{"formula": "TiAl3", "sg": "No. 139", "case": "Cu-for-Al substitution (CuAl), the 2b Al site, D022 structure", "xc": "r²SCAN", "remark": "not checked against measurements", "relative formation energy of Cu (most stable site = 0) under extreme Al-rich conditions, at which a native defect forms at no energy cost [eV]": 1.45, "relative formation energy of Cu (most stable site = 0) under extreme Ti-rich conditions, at which a native defect forms at no energy cost [eV]": 0.38, "relative formation energy of Cu (most stable site = 0) at chemical potentials midway between the two limits [eV]": 0.38}
{"formula": "NiSi2", "sg": "Fm-3m", "case": "interstitial Cu", "xc": "RPBE", "remark": "not checked against measurements; the real crystal may never be dilute in its defects", "relative formation energy of Cu (most stable site = 0) under extreme Ni-rich conditions, at which a native defect forms at no energy cost [eV]": 2.50, "relative formation energy of Cu (most stable site = 0) under extreme Si-rich conditions, at which a native defect forms at no energy cost [eV]": 2.38, "relative formation energy of Cu (most stable site = 0) at chemical potentials midway between the two limits [eV]": 2.17}